orthorhombic PtSi [Pnma], (010) surface, 3.6 Å film | PW91 | DOS within ~0.2 eV of E_F 0.605 states/eV per atom